Computed values

tetragonal AuRb2K3O2Te (P-4m2, #115) | TM | volume: 31 Å³/atom
trigonal Nb3VC2N2 (P3m1, #156) | r²SCAN+rVV10 | volume: 11 Å³/atom
cubic AlTe (Fm-3m, #225) | WC | volume: 25 Å³/atom
SrIrFe (Imma) | SevenNet-0 (machine-learned potential) | volume: 19 Å³/atom
Sc2CoGaGe (C2/m), -1.5% uniaxial strain along [100] | MACE-MPA-0 (machine-learned potential) | volume: 17 Å³/atom
tetragonal NbZr2Si2 (P4/mbm, #127) | SG4 | volume: 17 Å³/atom
tetragonal Cd4CuPd5 (P4/mmm, #123), +3% uniaxial strain along [110] | GGA-PBEsol | volume: 16 Å³/atom
orthorhombic AgPt5 (Cmmm, #65) | r²SCAN | volume: 16 Å³/atom
triclinic Ni4Pt7 (P-1, #2), +1% biaxial strain in the (010) plane | GGA-PBEsol | volume: 14 Å³/atom
cubic SnAu2Mn (Fm-3m, #225), -1.5% uniaxial strain along [111] | GGA-PBEsol | volume: 18 Å³/atom
orthorhombic ordered Sn0.25Ge0.75Se0.75Te0.25 (Amm2, #38), +1% biaxial strain in the (100) plane | SevenNet-l3i5 (machine-learned potential) | volume: 26 Å³/atom
tetragonal IrMo4Ti5 (P4/mmm, #123) | GGA-PBEsol | volume: 15 Å³/atom
rhombohedral Au3Pt2 (R-3m, #166) | EAM (force field) | volume: 17 Å³/atom
tetragonal Cu5Ag2 (I4/mmm, #139) | r²SCAN+rVV10 | volume: 13 Å³/atom
KBaTa2O6 (Fm-3m) | vdW-DF3-opt1 | volume: 13 Å³/atom
tetragonal Al2Mg6Sr (P4/mmm, #123), +1.5% biaxial strain in the (001) plane | TM | volume: 24 Å³/atom